Simulation summary

rVV10 gives Mn2 Pb2 Te5 (P-3m1) a density ρ of 7.147 g/cm^3, a ⟨dNN⟩ of 2.975 angstrom, an a of 4.243 angstrom, a c-axis lattice parameter of 17.32 angstrom and a mean distance between the manganese site and the 6 closest atoms of 2.868 angstrom.
GGA-PBEsol gives Ni5Ge3 (C2/c) (-2% biaxial strain in the (100) plane) an a of 10.80 angstrom, a unit-cell parameter b of 6.525 angstrom, a c-axis lattice parameter of 6.162 angstrom, a density ρ of 9.016 g/cm^3, a ⟨dNN⟩ of 2.338 angstrom and a shortest center-to-vertex distance in the Ge coordination polyhedron of 2.300 angstrom.